DFT results

wurtzite AlN co-doped with 2.08% C and 2.08% O on the anion sublattice, fully relaxed Al48CN46O supercell
functional: LDA
static dielectric constant in the c-plane, strain-clamped: 8.06
low-frequency dielectric constant for E ∥ c, clamped cell: 10.16

gaseous Al(N(CH3)2)2(CH3), N2 bath gas at 100 Pa, reactant at 10 Pa
functional: unimolecular rate theory on ωB97M(2)//PBE0-D3(BJ)
remark: the same calculation in ωB97M-V missed its lab check on main-group rates
log10 of the summed rate of all one-step unimolecular decomposition pathways in s⁻¹ at 100 °C: -12.5
log10 of the summed rate of all one-step unimolecular decomposition pathways in s⁻¹ at 200 °C: -7.1
log10 of the summed rate of all one-step unimolecular decomposition pathways in s⁻¹ at 300 °C: -3.5
log10 of the summed rate of all one-step unimolecular decomposition pathways in s⁻¹ at 400 °C: -1.1
temperature where the summed rate of all one-step unimolecular decomposition channels equals 0.01 s⁻¹: 360 °C

gaseous WCl5(OEt), name: pentachloro(ethoxo)tungsten
functional: binary-encounter-Bethe (BEB) theory on Hartree-Fock orbitals with an ωB97M-V threshold
remark: not checked against measurements; Hartree-Fock's electronic state may differ from DFT's
k_ion (Maxwellian electrons, k_BT = 2 eV): 3.1e-16 m³/s
k_ion (Maxwellian electrons, k_BT = 3 eV): 3.3e-15 m³/s
k_ion (Maxwellian electrons, k_BT = 5 eV): 2.7e-14 m³/s
k_ion (Maxwellian electrons, k_BT = 10 eV): 1.6e-13 m³/s

gas-phase dissociation CH2=CMeCOOMe⁺ → CH3OC(O)CCH2 + CH3⁺, parent molecule: methyl methacrylate
functional: ωB97M-V//ωB97X-D3(BJ)
remark: not checked against measurements
dissociation energy at 0 K: 4.69 eV

free-standing (001) slab of polar orthorhombic (Pca21) ZrO2 with 6 cation layers, polar axis: c, cell area: 27 Å², H2O uptake: 1 per face per cell, face labels: as-cut polarization
functional: LDA on r2SCAN+rVV10 geometries
remark: not checked against measurements
parent-crystal ΔE vs. bulk monoclinic (P21/c): 40.1 meV per cation

monoclinic HfO2 in P21/c, interstitial Cu, net spin 0 μB at charge +1 and 1 μB at charge 0
functional: r²SCAN
remark: one charge is never the lowest (negative U); the host also self-traps holes; such energies were too low in their lab check
photon energy of vertical emission on hole capture at charge 0, if radiative: 2.98 eV

1,2,4-triazole adsorbed on bare RuO2(110), coverage 0.85 per nm², intact
functional: r2SCAN+rVV10
remark: the slab's magnetism is unchecked; the slab's magnetism is probably much exaggerated
length of the shortest adsorbate-to-surface N-Ru bond: 2.12 Å
shortest N-H···O hydrogen bond length, from adsorbate H to acceptor O: 1.55 Å
largest-magnitude change in N-H bond length on adsorption (signed): 0.049 Å
largest-magnitude change in C-N bond length on adsorption (signed): -0.018 Å
largest-magnitude change in N-N bond length on adsorption (signed): 0.003 Å

polar orthorhombic (Pca21) Hf0.5Zr0.5O2 with Al on 6.25% of the cation sites and compensating vacancies on 1.56% of the O sites, (111) film at +1% biaxial strain, one quasi-random Hf15Zr15Al2O63 cell
functional: PBEsol
remark: not checked against measurements
tr(ε^S)/3 (static, relative): 26.7
ε_zz^S (static, z along the film normal): 27.8
average ion-clamped dielectric constant ε_∞: 5.20
long-axis (a) static dielectric constant, strain-clamped: 21.7
low-frequency dielectric constant along [010], clamped cell: 28.2
κ along the polar axis c (static, fixed strain): 30.2

the reaction SiF3N(CH3)2* → SiF2N(CH3)2* + F* on Co/Si-terminated CoSi(100)
functional: RPBE//rev-vdW-DF2
transition-state energy referenced to the vapor-phase reactant: 1.13 eV

diamond cubic Si, complex formed by a Ni interstitial defect and a B substitutional, overall spin moment 1 μB when the defect charge is 0, 0 μB when it is -1
functional: HISS
remark: from an extrapolated curve; such barriers missed their lab check, and real ones can be far lower
classical hole capture barrier at charge -1 from the configuration coordinate diagram: 0.87 eV

interstitial O atom in the vicinity of the a-Al2O3/a-InGaZnO4 interface, amorphous InGaZnO4 layer, 1.5 Å away from interface 1, bonded to 1 oxygen when the charge is +2, and to 1 aluminum and 1 gallium when it is -2, Fermi level at the top of the valence band of amorphous InGaZnO4, with respect to O2 molecules
functional: HSE06
remark: one site in one model; includes a wider rearrangement of the stack; not converged with the cell's size; its depth differs with its charge; not checked against measurements
ΔE_f, charge state -1: 3.93 eV

gaseous Sn(SH)2, name: bis(sulfanyl)tin
functional: ωB97M-V//ωB97X-D3(BJ)
remark: not checked against measurements
first vertical ionization energy: 9.05 eV
first adiabatic ionization energy: 8.80 eV
EA (vertical): 0.84 eV
adiabatic electron affinity: 1.17 eV
anion vertical electron detachment energy (VEDE): 1.52 eV